According to LDA (VWN), orthorhombic NbTi [Pmmn, #59] has a D(E_F) of 1.049 states/eV per atom.